DFT results

LiY (Cmmm) by DFT (PBEsol) (remark: doubtful: the cell and its end members may not have kept one structure) => mixing enthalpy (reference states: Li and Y, both in space group P63/mmc) 153.6 meV per atom